rock salt Al0.67Sc0.33N with Ca on 4.17% of the cation sites and Si on 4.17% of the cation sites, stress-free, one quasi-random Al28Sc16Si2Ca2N48 cell; r2SCAN (remark: the same calculation in r2SCAN+rVV10 missed its lab check); energy relative to the wurtzite phase: 182.4 meV per formula unit
monoclinic O₂Zr (space group P2₁/c, No. 14), F-vacancy pair (F_O–V_O), most stable geometry for each charge state; r2SCAN (remark: not checked against measurements); defect relaxation volume in charge state +1 at E_F = E_VBM: -1.4 Å³; Ω_rel for q = +1 with E_F at the conduction-band minimum: -1.3 Å³; dE_f/dε_∥ ((001) biaxial strain, tension positive, charge state +1, E_F = E_VBM): 8 meV/%; rate of change of formation energy with axial tensile strain, stress applied along [100] only, charge +1, electron chemical potential at the valence band maximum: 30 meV/%
elementary step MoF₅(ads) + H(ads) → MoF₄(ads) + HF(ads) on tetragonal MoSi₂(112) with Si termination; optB88-vdW//rev-vdW-DF2 (remark: this method puts whole depositions too far uphill); ΔE_rxn (species adsorbed separately): 1.12 eV
amorphous phase of In-Ga-Zn-O with 3:2:1 cation stoichiometry, O atom (bonded to 2 In and 2 Ga; 2.57 Å from the defect) at interstitial H (charge -1; as H on metal; nearest metals In at 1.7 Å, In at 2.0 Å, Ga at 2.6 Å, Ga at 2.7 Å and Ga at 3.5 Å); r2SCAN (remark: not checked against measurements; a learned potential made the glass; usually not the lowest form at this charge; without the cell's charged background, about 0.2 eV higher per unit of positive charge; with the core hole its sign may differ); initial-state O 1s core-level shift (CLS) from the mean O binding energy in the defect-free film: 0.39 eV; O 1s binding energy shift in the initial-state approximation, relative to the same atom without the defect: 0.04 eV